[r²SCAN+rVV10] otherwise H-covered Si(110), band of the rock of SiH2 bonded to Cl and Ge (one mode per cell) at the reacting site before the step SiH2Cl* → SiH* + HCl(g) (at two bonded surface atoms (Ge-SiH2Cl and Ge-H)), 1.3 nm² cell: ω_harm = 490 cm⁻¹, harmonic frequency with H replaced by D = 371 cm⁻¹
[ωB97X-D3(BJ)] gaseous Hf(NMe2)(OH)3, name: (dimethylamido)trihydroxohafnium: zero-point energy = 3.215 eV
[scalar-relativistic r²SCAN] an isolated pair of neutral Sr and Te atoms, lowest electronic state found, spin-unrestricted: ⟨S²⟩ at 0.7 Å = 2.00, ⟨S²⟩ at 0.8 Å = 2.00, ⟨S²⟩ at 0.9 Å = 2.00, ⟨S²⟩ at 1 Å = 2.01, ⟨S²⟩ at 1.1 Å = 2.01, ⟨S²⟩ at 1.2 Å = 2.01
[r²SCAN-D4//ωB97X-D3(BJ)] gaseous NiF(dmap), name: (1-dimethylamino-2-propoxo)fluoronickel (remark: not checked against measurements): ionization energy without geometry relaxation = 8.09 eV, adiabatic ionization energy = 7.70 eV, adiabatic EA = 0.67 eV, anion VDE = 1.03 eV
[HSE06 on r²SCAN+rVV10 geometries] ZB AlN containing 50% chromium (cation basis), fully relaxed Al24Cr24N48 supercell, one special quasi-random structure (remark: not checked against measurements; a structure wasn't relaxed in its final electronic state; an electronic state is unsure; a structure has almost no gap, so the k-mesh may be too coarse; sensitive to the k-mesh or electronic state): ΔE vs. wurtzite (B4) = 36.3 meV per formula unit
[r²SCAN+rVV10] wurtzite Al0.833Sc0.167N, 180° domain wall, (11-20) wall plane, armchair inversion domain wall, one random 240-site supercell (remark: not checked against measurements): DW energy = 260 mJ/m², mean areal energy barrier for flat-wall motion over one step = 249 mJ/m²
[DFT-HSE06] α-quartz SiO2, substitutional B impurity at the Si site neighboring a substitutional C impurity at the Si site, charge 0, spin 1/2, about C1 symmetry, nucleus: Si with 4 O at 1.61 to 1.62 Å, 4.08 Å from the atom with the most spin (remark: the isotropic part lacks core polarization): weakest principal silicon-29 hyperfine coupling = -2.92 MHz, intermediate-magnitude principal value of the ²⁹Si hyperfine tensor = -3.00 MHz, largest-magnitude principal component of A(²⁹Si) = -5.04 MHz
[harmonic transition-state theory on optB88-vdW//rev-vdW-DF2] dissociation of adsorbed CH2C(O)CHC(CH2)O into adsorbed CH2CCHC(CH2)O and O on Mo(111) (remark: the same calculation in rev-vdW-DF2 missed its lab check on barriers): lg(k_fwd/s⁻¹) at 200 °C = 5.5, lg(k_fwd/s⁻¹) at 300 °C = 6.9, lg(k_fwd/s⁻¹) at 400 °C = 7.8, 300 °C reverse rate constant per site at unit coverages, log10(k/s⁻¹) = -1.3
[RPBE ΔSCF on r²SCAN+rVV10 geometries] bare W(110) surface, Si atom (bonded to O and 3 C) of intact adsorbed SiMe3(OMe), areal coverage of 0.88 per square nanometer (remark: its lab check passed, but had no case like this; the hole is probably overscreened in this small cell): silicon 2p3/2 electron binding energy below the Fermi level after calibration against a single experimental peak = 101.61 eV
[r²SCAN+rVV10//rev-vdW-DF2] Ta(NH2)I4* → Ta(HI)(NH)I3* on the N-terminated ε-TaN(10-11) surface (remark: the same calculation in rev-vdW-DF2 missed its lab check; the barrier may be far too high, as the path may not begin at the reactant's lowest pose; only an estimate, as no saddle converged; a reactant or product has no intact minimum): forward activation barrier from the adsorbed reactant = 3.35 eV
[DFT-r2SCAN] O_i in a melt-quenched a-InGaZnO4 model, dT/dt = -3 K/ps during the quench, charge 0, as a peroxide ion, with O bonded to Zn at 2.05 Å, In at 2.24 Å, In at 2.26 Å, and O bonded to In at 2.13 Å, In at 2.17 Å (remark: a learned potential made the glass): oxygen–oxygen bond length = 1.465 Å, wavenumber of the highest harmonic normal mode of the defect in a frozen host = 927 cm⁻¹, average Bader effective charge of the O in question = -0.71 e
[rev-vdW-DF2] Sb adatom on a freestanding 2H-MoS2 monolayer: favored charge state with the Fermi energy at the gap centre = 0.00 e